Simulation summary

HISS predicts that intermetallic Mn₃Fe₄(110) [C2/m, no. 12] (7.6 Å thin film) has a max. atomic spin moment ms of 3.774 Bohr magnetons. r2SCAN gives the (100) surface plane of cesium platinum oxide (Cs₄PtO₄) [I4/m, no. 87] (8.5 Å thin film) an E_vac − E_CBM of 1.8 eV. r2SCAN+SOC predicts that substitutional B on the C site in titanium tantalum aluminum carbide (TiTaAlC) [P6̄m2, no. 187] (1 out of 8) (remark: doubtful: it includes the strain energy of another functional's geometry) has a substitutional energy of 0.9 eV. r2SCAN gives the (100) surface plane of palladium tin germanide (Pd₇SnGe₂) [I4/mmm, no. 139] (4.0 Å thin film) a γ_surf of 1.3 J/m^2. r2SCAN predicts that a neutral C interstitial in TaRu3Si2 [P4/mmm] (24-atom cell) has a largest atomic shift in the host crystal of 0.182 Å. HSE06 predicts that cesium lead zinc sulfide (Cs₂PbZn₂S₄) [C2/m, no. 12] has a computed E_gap of 2.3 eV. PBEsol predicts that a (100) thin film of intermetallic RuRh₃ (ca. 8 Å thick, outermost ruthenium exchanged for cobalt) has a total magnetic moment per atom of 0.3 Bohr magnetons per atom. PET-OMat-S (machine-learned potential) predicts that intermetallic CoAg₂Cu(112̄0) [R3m, no. 160] (5.4 Å thin film) has a γ_surf of 1.0 J/m^2.